DFT results

We ran r²SCAN+rVV10 shifted to the HSE06 gap on trigonal CaMg2BiAs (P3m1, trigonal) and found that its refractive index at 589 nm (E ⊥ c) is 3.71 and its n (E ∥ c, λ = 589 nm) is 3.74.